pristine W(110), reaction SiH2I2 → SiH2I* + I* at a full inhibitor layer of aniline (bound by aniline → C6H6N* + ½ H2; 2.7 per nm²), less one molecule per cell,, supercell area of 1.48 nm² by rev-vdW-DF2//r2SCAN+rVV10 (remark: not checked against measurements; its electronic state is in doubt) => reaction energy to the adsorbed products, relative to the separated reactants -4.15 eV
amorphous HfO2 with 6.7 OH/nm², reaction Hf(NMe2)4 → HfC8H24N4(H)* (in which the surface's O-H bond parts, with what it took from the surface in brackets; Hf(NMe2)4 = tetrakis(dimethylamido)hafnium) at a full inhibitor layer of (3-aminopropyl)triethoxysilane (bound by APTES + H* → SiC7H18NO2* + C2H6O; 1.7 per nm²), less one molecule per cell,, supercell area of 1.19 nm² by optB88-vdW//r2SCAN+rVV10 (remark: not checked against measurements; one patch of a glass that a learned potential made; the reference layer relaxed to a lower form) => reaction energy to the adsorbed products, relative to the separated reactants -2.51 eV
pristine Cu(111), reaction Ru(EtCp)2 → C14H17Ru* + H* (by C-H scission; Ru(EtCp)2 = bis(ethylcyclopentadienyl)ruthenium) at a full inhibitor layer of butyl(dimethylamino)dimethylsilane (bound by SiMe2(nBu)(NMe2) → SiC8H20N* + ½ H2; 1.3 per nm²), supercell area of 1.48 nm² by r2SCAN+rVV10 (remark: not checked against measurements) => reaction energy to the adsorbed products, relative to the separated reactants -0.30 eV
TiN(111) with F adsorbed at full coverage in the would-be N positions of the next layer, reaction F* + Hf(NMe2)4 → NMe2* + HfF(NMe2)3 (Hf(NMe2)4 = tetrakis(dimethylamido)hafnium), supercell area of 0.93 nm² by rev-vdW-DF2//r2SCAN+rVV10 (remark: not checked against measurements; the gaseous product is hardly bound there; the product isn't quite the equation's) => reaction energy to the adsorbed products, relative to the separated reactants 1.10 eV
pristine Ru(0001), reaction Ru(tmm)(CO)3 → Ru(tmm)(CO)2* + CO* (Ru(tmm)(CO)3 = tricarbonyl(trimethylenemethane)ruthenium) at a full inhibitor layer of benzenethiol (bound by PhSH → C6H5S* + ½ H2; 1.9 per nm²), supercell area of 1.57 nm² by rev-vdW-DF2//r2SCAN+rVV10 (remark: not checked against measurements; the inhibitors move aside, over an unknown barrier) => reaction energy to the adsorbed products, relative to the separated reactants -0.47 eV
amorphous MoO3 with 4.1 × 10¹⁴ OH/cm² (model of Mo native oxide), reaction O-H* + Ru(EtCp)2 → O-Ru(EtCp)* + EtCpH (Ru(EtCp)2 = bis(ethylcyclopentadienyl)ruthenium) at a full inhibitor layer of ethanol (bound by EtOH + OH* → C2H5O* + H2O; 3.4 per nm²), less one molecule per cell,, supercell area of 1.46 nm² by rev-vdW-DF2//r2SCAN+rVV10 (remark: not checked against measurements; one patch of a glass that a learned potential made) => reaction energy to the adsorbed products, relative to the separated reactants -0.72 eV
amorphous SiO2 with 4.1 OH/nm², reaction O-H* + MoO2Cl2 → O-MoO2Cl* + HCl at a full inhibitor layer of (dimethylamino)dimethyl(octyl)silane (bound by SiMe2(nOct)(NMe2) + H* → SiC10H23* + C2H7N; 2.8 per nm²), supercell area of 1.45 nm² by ωB97M-V//r2SCAN+rVV10 (remark: not checked against measurements; one patch of a glass that a learned potential made; the slab has a lower form) => reaction energy to the adsorbed products, relative to the separated reactants 0.78 eV
dimerized Si(100)-(2×1) slab bearing one NH2 per dimer along one side of the row and one H per dimer along the other, reaction N-H* + Ru(tmm)(CO)3 → N-Ru(CO)3(tmm·H)* (Ru(tmm)(CO)3 = tricarbonyl(trimethylenemethane)ruthenium), supercell area of 1.18 nm² by rev-vdW-DF2//r2SCAN+rVV10 (remark: not checked against measurements) => reaction energy to the adsorbed products, relative to the separated reactants 0.09 eV
native oxide of Co metal (wurtzite CoO(0001) model, 5.7 bridging OH groups per nm²), reaction Ru(acac)2(CO)2 → Ru(acac)(CO)2* + acac* (Ru(acac)2(CO)2 = bis(acetylacetonato)dicarbonylruthenium), supercell area of 1.40 nm² by optB88-vdW//r2SCAN+rVV10 (remark: not checked against measurements; this method nearly closes the oxide's gap) => reaction energy with the products still adsorbed and the surface annealed, referenced to the separated reactants -1.42 eV
amorphous Al2O3 with 7.2 OH per nm², reaction Ru(acac)3 → Ru(acac)2* + acac* (Ru(acac)3 = tris(acetylacetonato)ruthenium), 2.22 nm² cell by optB88-vdW//r2SCAN+rVV10 (remark: not checked against measurements; one patch of a glass that a learned potential made; the slab has a lower form) => reaction energy to the adsorbed products, relative to the separated reactants -0.50 eV
native oxide of tungsten, modeled as amorphous WO3 with 4.1 OH per nm², reaction O-H* + MoO2Cl2 → O-MoO2Cl* + HCl at a full inhibitor layer of butylphosphonic acid (bound by BuPO3H2 + OH* → PC4H10O3* + H2O; 1.4 per nm²), supercell area of 1.46 nm² by r2SCAN+rVV10 (remark: not checked against measurements; one patch of a glass that a learned potential made) => reaction energy to the adsorbed products, relative to the separated reactants -0.44 eV, E(separated products) − E(separated reactants) 0.01 eV